r2SCAN+rVV10 gives tetragonal rhodium indium silicide Rh2InSi (P4/mmm, tetragonal) (face: (0 0 1), rich: In) a (001) surface energy γ for the lowest-energy termination at the indium-rich limit of 1.19 J/m^2 and a work function of the most stable (001) termination in the In-rich limit of 4.56 eV.